Calculated properties

DD-r2SCAN gives La on Hf's site next to interstitial H in monoclinic HfO2 (P21/c) (net spin 1 μB at charge -1 and 0 μB at charge -2, in a metastable form at charge -1) (remark: one charge is never the lowest (negative U); the host also self-traps holes; such values missed their lab check) a full width at half maximum of the emission band at 0 K for hole capture at charge -2 of 0.50 eV.
HISS gives nitrogen substituting for oxygen (NO) in indium gallium zinc oxide (InGaZnO$_4$) (P2/m) (with its cations ordered, on the O site with 2 Ga + 2 Zn neighbours at a mean 1.99 Å, net spin 2 μB at charge +1 and 1 μB at charge 0, in a metastable form at charge 0) (remark: one charge is never the lowest (negative U); such values missed their lab check) a 0 K emission peak width (FWHM) for capture of a CBM electron by the +1 charge state of 0.52 eV.
HSE06 gives an oxygen vacancy defect (VO) in ordered Hf$_{0.5}$Zr$_{0.5}$O$_2$ (Pc) (on the O site with 2 Hf + 2 Zr neighbours at a mean 2.19 Å, net spin 1 μB at charge +1 and 0 μB at charge 0, in a metastable form at charge +1) (remark: the host also self-traps holes; such values missed their lab check) a full width at half maximum of the emission band at 0 K for hole capture at charge 0 of 0.49 eV.
DD-r2SCAN gives the beryllium-vacancy pair (BeAl–VAl) in 2H-aluminium nitride (net spin 1 μB at charge -1 and 0 μB at charge -2) (remark: the spin is unsure; may be a broken-symmetry spin state; the pair isn't bound at some charges; such values missed their lab check) a 0 K emission peak width (FWHM) for capture of a CBM electron by the -1 charge state of 0.56 eV and a full width at half maximum of the emission band at 0 K for hole capture at charge -2 of 0.50 eV.
DD-r2SCAN gives osmium substituting for silicon (OsSi) in 4H-carborundum (on the quasi-cubic site of Si, net spin 1 μB at charge +1 and 0 μB at charge 0, in a metastable form at charge 0) (remark: such values missed their lab check) a 0 K emission peak width (FWHM) for capture of a CBM electron by the +1 charge state of 0.34 eV and a full width at half maximum of the emission band at 0 K for hole capture at charge 0 of 0.35 eV.
DD-r2SCAN predicts that tellurium substituting for oxygen (TeO) in monoclinic zirconium oxide (on the O site with 3 Zr neighbours at a mean 2.09 Å, net spin 0 μB at charge +2 and 1 μB at charge +1, in a metastable form at charge +1) (remark: it has rearranged away from the named sites; one charge is never the lowest (negative U); such values missed their lab check) has a 0 K emission peak width (FWHM) for capture of a CBM electron by the +2 charge state of 0.51 eV.
DD-r2SCAN gives substitutional molybdenum (MoC) in diamond (carbon) (net spin 2 μB at charge 0 and 1 μB at charge -1) (remark: such values missed their lab check) a 0 K emission peak width (FWHM) for capture of a CBM electron by the 0 charge state of 0.12 eV and a full width at half maximum of the emission band at 0 K for hole capture at charge -1 of 0.12 eV.
DD-r2SCAN predicts that substitutional gold (AuSi) in diamond cubic elemental silicon (Fd$\bar{3}$m) (net spin 2 μB at charge +1 and 1 μB at charge 0) (remark: the spin is unsure; such values missed their lab check) has a full width at half maximum of the emission band at 0 K for hole capture at charge 0 of 0.10 eV.